Simulation summary

| Crystal | Space group | Functional | Remark | Maximum zone-center phonon frequency (no LO-TO splitting) [cm-1] |
|---|---|---|---|---|
| C3LuN6Y | R3 | MACE-MPA-0 (machine-learned potential) | without LO-TO splitting | 2097 |